DFT results

Calculations on Sr2La4Bi3O4Te (P4/mmm) with r²SCAN yield a K0 of 53 GPa.

With r²SCAN, we obtain for OsIr7Al8 (Pm-3m, #221) an enthalpy of formation of -1.01 eV atom⁻¹.

With strained cells' levels (r²SCAN, without spin-orbit coupling), we obtain for Bi3ScS6 (R-3, #148) a deformation potential E_def of the valence band of 1.0 eV.

Calculations on the (100) facet of Li2CuVS4 (P-42m, #111) with r²SCAN yield a surface energy σ of 0.28 J/m².

Calculations on Hg3TeO6 (R-3, #148) (temperature: 300) with Boltzmann equation in PET-MAD, on a structure that the potential relaxed and DFT didn't yield an average lattice thermal conductivity at 300 K from the Boltzmann transport equation with a machine-learned potential of 1.61 W/m·K, a lattice thermal conductivity (LTC) along the highest-LTC direction, MLFF-based BTE, 300 K of 1.93 W/m·K, a smallest principal value of the MLIP-based BTE lattice thermal conductivity tensor at 300 K of 0.98 W/m·K, a max-to-min anisotropy ratio of the phonon thermal conductivity at 300 K from BTE calculations with a machine-learned force field of 1.97, an orientation-averaged phonon thermal conductivity at 300 K excluding phonon-isotope scattering (BTE with MLIP force constants) of 1.62 W/m·K and an average phonon linewidth-to-frequency ratio at 300 K from the Boltzmann transport equation with a machine-learned interatomic potential of 1.82 %.

Calculations on the (110) surface of CuZn2GaSe4 (I-4) with r²SCAN (remark: may be polar) yield a surface energy σ of 0.51 J/m².

With GGA-PBEsol, we obtain for Sc2Cu3Zn8Al6 (R-3m, #166) an enthalpy of formation of -0.24 eV atom⁻¹.

Calculations on Ho2CuGe3 (P3m1) with r²SCAN yield a V/N of 19.7 A^3/atom.

Calculations on Ag2CdP8 (P2_1/c, #14) with HSE yield a calculated band gap of 1.16 eV.

Calculations on KTeO3 (Fm-3m) with r²SCAN yield an enthalpy of formation of -1.34 eV atom⁻¹.

With r²SCAN, we obtain for KTaO2F (P3_121, #152) a K0 of 148 GPa.

Calculations on V7Fe17Ga4Al4 (I4/mmm, #139) (double counting: fixed, bands: r2scan, kelvin: 600) with r²SCAN+DMFT at 600 K with a fixed double counting (remark: sensitive to the assumed scattering) yield a paramagnetic PF (DMFT, 600 K) of 5.7 μW/(cm K²).

With r²SCAN+rVV10, we obtain for CdTe (Pa-3) a ρ of 6.34 g/cm^3, a formation energy with respect to competing phases of 58 meV atom⁻¹ and a cohesive energy of 2.36 eV atom⁻¹. Experiment gives CdTe (F-43m) a density of 5.85 g/cm³ (polycrystal, hot-pressed) and a cohesive energy of 96 kcal/mol (four-coordinate structure).

Calculations on MgSnP2 (I-42d, #122) (bands: hse06, direction: fastest, kelvin: 600, field: 100, length: 50) with ensemble Monte Carlo (on r²SCAN's valleys corrected by HSE06) yield an electron peak velocity v_peak at 600 K of 0.55 10⁷ cm/s, an electric field to reach 90% of the maximum electron drift velocity at 600 K of 19 kV/cm, a threshold field Eth for peak electron velocity at 600 K of 27 kV/cm, a relative decrease in electron velocity between the peak-velocity field and twice that field at 600 K of 20 %, a drift velocity of electrons at 600 K in an electric field of 100 kV/cm of 0.35 10⁷ cm/s and an electron ⟨E⟩ at 100 kV/cm, 600 K of 0.352 eV.

With Boltzmann equation in r²SCAN, we obtain for calcite-type gallium borate (temperature: 300) an average lattice thermal conductivity at 300 K from the Boltzmann transport equation with r2SCAN of 17.14 W/m·K, a lowest principal lattice thermal conductivity at 300 K from the phonon Boltzmann equation with r2SCAN force constants of 16.95 W/m·K, an anisotropy factor κ_lat(max)/κ_lat(min) at T = 300 K from the BTE with the r2SCAN meta-GGA of 1.03, an average phonon broadening relative to mode frequency at 300 K from the BTE with the r2SCAN functional of 1.09 % and a relative coherence contribution to the lattice thermal conductivity at 300 K (BTE, r2SCAN) of 2.10 %.

Calculations on Mg5Sn3(CN2)2N6 (R-3m, #166) with GGA-PBEsol yield a formation energy with respect to competing phases of 27 meV atom⁻¹.

Calculations on Zn2In3GaO8 (R-3m, #166) with HSE yield an enthalpy of formation of -1.63 eV atom⁻¹.

Calculations on the (201) surface of CaGeN2 (P41212) with r²SCAN (remark: may be polar) yield a surface energy σ of 1.29 J/m².

Calculations on Pa2GeSi5 (P4/mmm, #123) with r²SCAN yield a net magnetization of 0.00 μB/atom.

Calculations on magnesium silicon arsenide (MgSiAs2) (Pna2_1, #33) with r²SCAN, quasi-harmonic to first order yield a c-axis CTE at 300 K (r2SCAN) of 3.5 ppm/°C.

Calculations on SrMg2Ga2N4 (P4/m, #83) with HSE yield a calculated minimum direct energy gap of 2.87 eV.

With r²SCAN, we obtain for Ba2HgTaO6 (Fm-3m, #225) an enthalpy of formation of -2.45 eV atom⁻¹.

Calculations on silicon telluride (Si2Te3) (Cm, #8) (temperature: 600, bands: hse06, carriers: electrons, doping: 19) with r²SCAN's bands fitted to HSE06's (with spin-orbit coupling) yield an energy gap Eg of the band structure used, at the HSE06+SOC level of 2.37 eV.

Calculations on Ge2SeS (Pmc2_1, #26) with rev-vdW-DF2 yield a V/N of 22.2 A^3/atom.